DFT results

Mo1 O7 Se1 Zn2 [P21], on the r2SCAN structure
functional: HSE06 with spin-orbit coupling
calculated direct gap Eg^dir: 5.30 eV